Simulation summary

AgAlInZr (#47) by PBEsol -> ρ(300 K) 13.8 micro-ohm cm
Zn2PbSiN4 (Pm) by PBEsol -> bulk elastic modulus 120 GPa
As2Ga2InSb (#8) by r2SCAN (remark: without LO-TO splitting) -> highest-frequency Γ mode without LO–TO splitting 256 cm⁻¹
tin(II) selenide (SnSe) (#156), biaxial ε∥ = -1.2%, (0001) plane by rVV10 (remark: doubtful: it relaxed to a cell whose proportions differ from the given one's by over 8%) -> density of electronic states g(E) within roughly 0.2 eV on either side of the Fermi level 0.088 states/eV per atom, E(ε) − E(0) 1.340 meV per atom, average of the two in-plane principal stresses (tension taken as positive) -0.582 GPa
Al2Sc3Zn (#123), biaxial ε∥ = +3%, (110) plane by HSEsol (remark: without LO-TO splitting) -> highest-frequency Γ mode without LO–TO splitting 282 cm⁻¹
AgPSr2 (#166) by MACE-MPA-0 (machine-learned potential) -> frequency of the lowest Γ-point optical mode (negative values denote imaginary frequencies) 72.31 cm⁻¹
Co4NiTi3 (#229) by EAM (force field) (remark: without LO-TO splitting) -> highest-frequency Γ mode without LO–TO splitting 347 cm⁻¹
Cs2Na2Mg4SbAs3 (I4mm) by LDA -> calculated smallest valence-to-conduction band gap at the same k-point 0.751 eV